crystal, space group, case, method, remark, result
Ru, P63/mmc, "adsorbed atomic F on the (0001) surface, unreconstructed, with the B step (close-packed, with a triangular microfacet), on the vicinal (01-19) surface with terraces 10.5 Å wide on average, between A and B steps in turn, one F per 8.1 Å of step", r2SCAN+rVV10 on rescaled PBEsol geometries, not checked against measurements, "energy gain on moving from the preferred terrace site to the preferred step site (positive if more stable at the step) 0.43 eV; change in step formation energy per unit length when F moves from a terrace site to a step site -53 meV/Å; log10 of the step-to-terrace site occupancy ratio (most stable site of each, dilute Boltzmann estimate at 25 °C) 7.2; log10 of the step-to-terrace site occupancy ratio (most stable site of each, dilute Boltzmann estimate at 200 °C) 4.6; log10 of the step-to-terrace site occupancy ratio (most stable site of each, dilute Boltzmann estimate at 400 °C) 3.2"
AlCpI2 adsorbed on Al-terminated Al3Ti(110), -, -, rev-vdW-DF2, "some starts fell apart, so it may be short-lived", ΔZPE_ads -0.02 eV; adsorbate net charge from Bader charge analysis -1.26 e; Δφ on adsorption at 1.4 nm² per adsorbate 0.00 eV; largest harmonic frequency of the adsorbed species 3131 cm^-1
amorphous Si₃N₄ with surface densities of 4.3 NH₂ and 4.3 NH per nm², -, "inhibitor layer of octylphosphonic acid (bound by OctPO3H2 + NH2* → PC8H18O3* + NH3), 1.16 nm² cell", rev-vdW-DF2//r2SCAN+rVV10, r2SCAN+rVV10 missed its lab check on layers' densities and losses; one patch of a glass that a learned potential made; the slab has a lower form, reaction energy per added molecule from 0 to 0.9 per nm² -1.72 eV; reaction energy per added molecule from 0.9 to 1.7 per nm² -2.26 eV; reaction energy per added molecule from 1.7 to 2.6 per nm² -1.50 eV; reaction energy per added molecule from 2.6 to 3.4 per nm² -1.05 eV; reaction energy per added molecule from 3.4 to 4.3 per nm² -1.47 eV
Cl₂ on unpassivated NiSi(010) in Pnma notation (short axis = b), -, "coverage 0.89 per nm², reacted: split into 2 × Cl (on Si), 1 Cl-Cl bond opened", r2SCAN+rVV10, "not checked against measurements; the thin slab distorts; the surface is metastable, as it has a lower form", "reactive chemisorption energy, gas-phase reference (negative = exothermic) -5.19 eV"